We ran PBEsol+DMFT on Lu4NbV3Si4 (#121) and found that its maximum dynamically screened moment of a d shell in the paramagnetic state is 0.296 μB, its largest equal-time local magnetic moment of any d shell is 1.901 μB and its quasiparticle mass enhancement 1/Z is 1.121.